## amorphous InGaZnO4 generated with a cooling rate of 3 K/ps, O atom (bonded to 3 Ga; 2.48 Å from the defect) at interstitial H (charge -1; as H on metal; nearest metals Zn at 1.6 Å, Ga at 2.0 Å, Zn at 2.2 Å, Zn at 2.8 Å and Ga at 2.9 Å)
DFT (r2SCAN) results
remark: not checked against measurements; a learned potential made the glass; usually not the lowest form at this charge; without the cell's charged background, about 0.2 eV higher per unit of positive charge; with the core hole its sign may differ
initial-state O 1s core-level binding energy shift relative to the O average in the defect-free film: 0.81 eV
initial-state chemical shift of the O 1s XPS binding energy from the same atom's defect-free value: -0.19 eV